Q: What does r2SCAN give for TiZr4HfMg2N8 (I4/mmm, no. 139)?
A: The formation energy per atom is -1.8 eV per atom.

Q: What does r2SCAN give for InCd6Mg11Se6S12 (P1, no. 1)?
A: The density is 3.54 g/cm3, the formation energy with respect to competing phases is 65 meV per atom and the E_coh per atom is 3.43 eV per atom.